Computed values

A (010) slab of LaRu₂B₂ (Fddd) (t_film = 9.1 Å) was studied in DFT-HSE06 (remark: doubtful: it includes the strain energy of another functional's geometry), where its surface energy γ equals 2.09 J m-2.
Within PET-OMat-S (machine-learned potential), a (101̄0) slab of SrPtZn (P6̄2m) (t_film = 12.5 Å) is found to have a surface energy γ of 0.66 J m-2.
Within DFT-r2SCAN, a (110) slab of Ba₃Ga₂Si₄ (C2/m) (t_film = 7.9 Å) is found to have a surface energy γ of 0.66 J m-2.
Within DFT-r2SCAN, the (110) surface of Sn3Se4 (C2/m) (3.8 Å film) is found to have a surface energy γ of 0.31 J m-2.
A (100) slab of orthorhombic antiperovskite Ba₃GeO (t_film = 11.3 Å) was studied in DFT-PBEsol, where its surface energy γ equals 0.46 J m-2.
Within DFT-r2SCAN, a (112̄0) slab of LaYNi₄Sn₂ (P6̄m2) (t_film = 6.5 Å) is found to have a surface energy γ of 1.39 J m-2.
Within DFT-r2SCAN, the (11-20) surface of ZnO (R3m) (8.1 Å film) is found to have a surface energy γ of 1.16 J m-2.
Within DFT-r2SCAN, a (112̄0) slab of MgZn₄S₃Te₂ (R3m) (t_film = 4.0 Å) is found to have a surface energy γ of 0.23 J m-2.
A (110) slab of CoCu₃Al₄ (P4/mmm) (t_film = 10.3 Å) was studied in r2SCAN+rVV10, where its surface energy γ equals 1.55 J m-2.
A (101̄0) slab of Pd₃AgCu₂ (P3̄m1) (t_film = 7.1 Å) was studied in EAM (force field), where its surface energy γ equals 1.55 J m-2.
The (100) surface of TiRhPtZn (I-4m2) (8.0 Å film) was studied in r2SCAN+SOC, where its surface energy γ equals 2.33 J m-2.
Within DFT-HSE06, a (110) slab of Pt₃Au (Pmmm) (t_film = 4.6 Å) (remark: doubtful: it includes the strain energy of another functional's geometry) is found to have a surface energy γ of 1.46 J m-2.